First-principles data

H at an interstitial site in amorphous In-Sb oxide (In:Sb = 5:1 at. ratio), average over sites | HISS (remark: a learned potential made the glass; not checked against measurements; some of its traps are shallow in r2SCAN, and may ionise in a larger cell) | E(OH beside 2 trapped e⁻) − E(hydride) at charge -1 -0.99 eV